First-principles data

RPBE//r2SCAN+rVV10 predicts that a neutral As atom on C's site in bare diamond(001) surface, 2×1 reconstructed (cell cross-section 1.01 nm² parallel to the surface) (remark: r2SCAN+rVV10 missed its lab check; a carrier lies partly on the slab's underside; its electronic state is in doubt; the reference's carrier lies at the surface, so it depends on that one's depth) has an E$_{seg}$, 9th → 2nd layer (negative if favorable) of -4.04 eV, a segregation energy from the ninth to the third atomic layer (between the dimer rows), negative if favourable of -3.16 eV, an E(layer 4, between dimer rows) − E(layer 9) of -2.24 eV, a segregation energy from the ninth to the fourth atomic layer (under a dimer row), negative if favourable of 0.30 eV and a layer-9-to-layer-6 segregation energy, negative values favour segregation of -0.41 eV.
HSE06-D3(BJ)//r2SCAN+rVV10 gives a neutral Bi atom on Si's site in Si(001)-(2×1):H at −3.0% in-plane strain (calculated in a cell of 2.22 square nanometers) (remark: r2SCAN+rVV10 missed its lab check; a state is metallic, and so sensitive to the k-mesh; its electronic state is in doubt) an energy to move the atom from the ninth to the second atomic layer, negative if favourable of -0.11 eV, a segregation energy from the ninth atomic layer to the third atomic layer (between the dimer rows), negative if favorable of -0.02 eV, an E$_{seg}$ from layer 9 to layer 3 under a dimer row, negative if favourable of 0.12 eV, a ΔE$_{seg}$, 9th-to-4th-layer inter-row site, negative = favorable of -0.11 eV, a segregation energy from the ninth atomic layer to the fourth atomic layer (under a dimer row), negative if favorable of 0.20 eV and an E(layer 6) − E(layer 9), negative if favorable of 0.01 eV.
HSE06-D3(BJ)//r2SCAN+rVV10 gives a neutral N atom on Si's site in Si(001)-(2×1):H at −3.0% in-plane strain (calculated in a cell of 2.22 square nanometers) (remark: r2SCAN+rVV10 missed its lab check; includes a rearrangement of the surface; the dopant has lost some of that site's bonds) an energy to move the atom from the ninth to the second atomic layer, negative if favourable of -0.75 eV.
rev-vdW-DF2//r2SCAN+rVV10 gives a neutral Sb atom on Si's site in clean Si(001)-2x1, As top layer (cell cross-section 2.36 nm² parallel to the surface) (remark: r2SCAN+rVV10 missed its lab check) an E$_{seg}$, 9th → 2nd layer (negative if favorable) of -0.32 eV, a segregation energy from the ninth to the third atomic layer (between the dimer rows), negative if favourable of -0.11 eV, an E(layer 4, between dimer rows) − E(layer 9) of -0.10 eV, a segregation energy from the ninth to the fourth atomic layer (under a dimer row), negative if favourable of 0.15 eV and a layer-9-to-layer-6 segregation energy, negative values favour segregation of 0.00 eV.